Computed values

When Zr2PdCu (space group P4/mmm) is calculated with GGA-PBEsol, the theoretical energy gap is 0.0 eV.
When Cu2ZnHfS4 (space group P-42m) is calculated with GGA-PBEsol, the formation energy is -0.8 eV per atom.